First-principles data

Task: estimate the HSE06 result for Y6P2Te3S in C2/m.
Answer: calculated VBM–CBM gap 0.00 eV

Task: estimate the r2SCAN+rVV10 result for RbCaAs in #129.
Answer: Pugh's ratio B/G 2.02, longitudinal acoustic velocity 3.54 km/s, transverse sound velocity 1.93 km/s, vm 2.16 km/s, characteristic Debye temperature Θ 197 K and minimum phonon thermal conductivity 0.39 W/(m·K)